DFT results

crystal	case	method	remark	G(reactant complex) − G(separated reactants) at 25 °C [kJ/mol]	Gibbs energy of activation for TS1 measured from the separated reactants (Hf-F formation and H transfer, 25 °C) [kJ/mol]	ΔG(INT1) at 25 °C relative to separated reactants (scissile bond intact, incoming non-water ligand coordinated to the metal) [kJ/mol]	G(TS2) − ΣG(isolated reactants) for the Hf–F bond-forming step at 25 °C [kJ/mol]	Gibbs free energy change at 25 °C from the separated reactants to the second intermediate, with the bond intact and a new non-water ligand on the metal center [kJ/mol]	Gibbs free energy of TS3 (Hf-O bond cleavage) relative to the separated reactants at 25 °C [kJ/mol]
Hf–O bond cleavage of the Hf(OH)3–OZr(OH)3 cluster (a doped/mixed HfO2 model) by HF2⁻ in water	3 additional explicit waters, etchant concentration 1 mol/L, via initial coordination of the entering group to the metal	LC-ωPBE-D3(BJ)/SMD//B3LYP-D4	this method missed its lab check; includes the metal's uptake of water; the metal may hold too few waters; forms with a further bridge, which can be much lower, were left out	-65.3	-53.1	-126.2	-94.5	-166.2	-110.2